DFT results

orthorhombic Mg₆Ni₃RhCo₂ (Immm, no. 71) by vdW-DF-cx → D(E) averaged from about 0.4 eV below to about 0.4 eV above E_F 0.892 states/eV per atom
monoclinic InPt₂F₈ (C2/m, no. 12), (010)-plane biaxial strain: +2% by HSE06 → D(E) averaged from about 0.4 eV below to about 0.4 eV above E_F 0.162 states/eV per atom
AlB2-type titanium diboride (P6/mmm, no. 191) by optB88-vdW → D(E) averaged from about 0.4 eV below to about 0.4 eV above E_F 0.150 states/eV per atom, direction-averaged Drude plasma frequency 3.536 eV, intraband plasma energy for polarisation parallel to the basal plane 3.620 eV, ρ × λ (directional average) 23.39 10⁻¹⁶ Ω m², ρλ figure of merit for basal-plane transport 21.54 10⁻¹⁶ Ω m², ρλ product along [001] 28.26 10⁻¹⁶ Ω m²
trigonal Ta₅NbC₆ (P3̄m1, no. 164) by r2SCAN → D(E) averaged from about 0.4 eV below to about 0.4 eV above E_F 0.312 states/eV per atom
Ti4S5Te3 (P3m1) by r2SCAN → D(E) averaged from about 0.4 eV below to about 0.4 eV above E_F 0.465 states/eV per atom
TiNb5C3 (P31m) by r2SCAN → D(E) averaged from about 0.4 eV below to about 0.4 eV above E_F 0.535 states/eV per atom, highest Γ-point phonon frequency of the simulation cell 647.1 cm-1
orthorhombic Ir₄NbTa₃La₂ (C222, no. 21) by r2SCAN → D(E) averaged from about 0.4 eV below to about 0.4 eV above E_F 0.586 states/eV per atom, highest Γ-point phonon frequency of the simulation cell 243.6 cm-1, energy relative to the composition-weighted average of LaTa₂Ir₂ and LaNb₂Ir₂ in their I4/mmm forms 0.611 meV/atom
monoclinic Bi₂Sc₆SbS₃ (C2/m, no. 12) by PBEsol → D(E) averaged from about 0.4 eV below to about 0.4 eV above E_F 0.537 states/eV per atom, Voigt–Reuss–Hill shear modulus 44.09 GPa, aggregate Young's modulus Y (VRH) 112.8 GPa, highest Γ-point phonon frequency of the simulation cell 313.5 cm-1, energy relative to the composition-weighted average of Sc₂BiS and Sc₂SbS in their R3̄m forms 1.969 meV/atom, ν (Hill average) 0.279
monoclinic SnHgCu₂Se₃Te (Cm, no. 8) by r2SCAN+SOC → D(E) averaged from about 0.4 eV below to about 0.4 eV above E_F 0.119 states/eV per atom
rock salt titanium nitride (Fm3̄m, no. 225) by r2SCAN → D(E) averaged from about 0.4 eV below to about 0.4 eV above E_F 0.415 states/eV per atom, Voigt–Reuss–Hill shear modulus 203.7 GPa, aggregate Young's modulus Y (VRH) 496.8 GPa, c11 633.7 GPa, c12 126.5 GPa, c44 175.8 GPa; vs experimental value: shear modulus 173 GPa (Brillouin scattering), Young's modulus 440 GPa, C11 625 GPa (cubic), C12 171 GPa (cubic), C44 170 GPa (cubic)
orthorhombic AuRh (Fddd, no. 70) by PBEsol → D(E) averaged from about 0.4 eV below to about 0.4 eV above E_F 1.260 states/eV per atom, spin polarization ratio near the Fermi energy -6.26 %, largest atomic spin magnetic moment 0.741 Bohr magnetons
monoclinic Ti₂HfBa₃P₆ (C2/m, no. 12) by LDA → D(E) averaged from about 0.4 eV below to about 0.4 eV above E_F 0.328 states/eV per atom
orthorhombic AlInSc₄ (Amm2, no. 38) by MS-PBEl → D(E) averaged from about 0.4 eV below to about 0.4 eV above E_F 1.101 states/eV per atom
tetragonal In₂Rh (I4/mcm, no. 140) by LDA → D(E) averaged from about 0.4 eV below to about 0.4 eV above E_F 0.507 states/eV per atom
hexagonal MoTiN₂ (P6̄, no. 174) by r2SCAN → D(E) averaged from about 0.4 eV below to about 0.4 eV above E_F 0.180 states/eV per atom
triclinic InAlAu₂Pd₈ (P1̄, no. 2) by LAK → D(E) averaged from about 0.4 eV below to about 0.4 eV above E_F 0.485 states/eV per atom
Mg2AgZnHg2 (C2/m) by HSE06 → D(E) averaged from about 0.4 eV below to about 0.4 eV above E_F 0.246 states/eV per atom, Voigt–Reuss–Hill shear modulus 25.90 GPa, aggregate Young's modulus Y (VRH) 68.40 GPa, highest Γ-point phonon frequency of the simulation cell 222.6 cm-1, ν (Hill average) 0.321, longitudinal sound velocity v_l (polycrystalline) 3.391 km s⁻¹
orthorhombic Ta₆CN₅ (Amm2, no. 38) by PBEsol → D(E) averaged from about 0.4 eV below to about 0.4 eV above E_F 0.126 states/eV per atom, Voigt–Reuss–Hill shear modulus 191.7 GPa, aggregate Young's modulus Y (VRH) 479.9 GPa, ν (Hill average) 0.252, longitudinal sound velocity v_l (polycrystalline) 6.362 km s⁻¹, polycrystalline transverse sound velocity 3.665 km s⁻¹
trigonal Pt₅S₃Se₅Te₂ (P3m1, no. 156), (0001)-plane biaxial strain: -3% by r2SCAN+rVV10 → D(E) averaged from about 0.4 eV below to about 0.4 eV above E_F 0.212 states/eV per atom
trigonal Nb₃TiS₅Se₃ (P3m1, no. 156) by rVV10 → D(E) averaged from about 0.4 eV below to about 0.4 eV above E_F 0.526 states/eV per atom, Voigt–Reuss–Hill shear modulus 22.60 GPa, aggregate Young's modulus Y (VRH) 57.83 GPa, c11 128.6 GPa, c12 31.42 GPa, c13 15.08 GPa
trigonal In₃Cu₃SeS₅ (P31m, no. 157) by r2SCAN → D(E) averaged from about 0.4 eV below to about 0.4 eV above E_F 0.132 states/eV per atom, Voigt–Reuss–Hill shear modulus 21.33 GPa, aggregate Young's modulus Y (VRH) 57.85 GPa, c11 98.09 GPa, c12 55.51 GPa, c13 41.74 GPa
tetragonal CaBa₅ (P4/mmm, no. 123) by revTPSS → D(E) averaged from about 0.4 eV below to about 0.4 eV above E_F 1.555 states/eV per atom
monoclinic Ni₁₀CoMn (C2/m, no. 12) by optB86b-vdW → D(E) averaged from about 0.4 eV below to about 0.4 eV above E_F 1.299 states/eV per atom, spin polarization ratio near the Fermi energy -46.97 %, largest atomic spin magnetic moment 3.147 Bohr magnetons
tetragonal CdZnFe₂Ti₈ (I4/mmm, no. 139), uniaxially strained by +1.5% along [001], zero transverse strain by TASK → D(E) averaged from about 0.4 eV below to about 0.4 eV above E_F 0.619 states/eV per atom
cubic NiCu₃Ru₄P₄ (P4̄3m, no. 215) by HSE06 (remark: doubtful) → D(E) averaged from about 0.4 eV below to about 0.4 eV above E_F 0.302 states/eV per atom
rhombohedral W₂NbB₆ (R3̄m, no. 166) by HSE06 → D(E) averaged from about 0.4 eV below to about 0.4 eV above E_F 0.279 states/eV per atom
tetragonal Cr₂LaSi₂C (P4/mmm, no. 123) by MN15-L → D(E) averaged from about 0.4 eV below to about 0.4 eV above E_F 0.572 states/eV per atom
orthorhombic RuTa (Pmmn, no. 59), constrained to the MoRu lattice by PBEsol → D(E) averaged from about 0.4 eV below to about 0.4 eV above E_F 1.072 states/eV per atom, direction-averaged Drude plasma frequency 6.664 eV, ρ × λ (directional average) 5.656 10⁻¹⁶ Ω m²
TiAu2 (P2/m) by HSE06 → D(E) averaged from about 0.4 eV below to about 0.4 eV above E_F 0.499 states/eV per atom, spin polarization ratio near the Fermi energy 28.83 %, largest atomic spin magnetic moment 1.343 Bohr magnetons
cubic Mo₂MgO₄ (Fd3̄m, no. 227) by HSE06 → D(E) averaged from about 0.4 eV below to about 0.4 eV above E_F 0.340 states/eV per atom
L12 Pt₃Hf (Pm3̄m, no. 221) by r2SCAN → D(E) averaged from about 0.4 eV below to about 0.4 eV above E_F 0.118 states/eV per atom, highest Γ-point phonon frequency of the simulation cell 178.3 cm-1
monoclinic In₃Sc₆CdMg₂ (C2/m, no. 12) by LAK → D(E) averaged from about 0.4 eV below to about 0.4 eV above E_F 0.752 states/eV per atom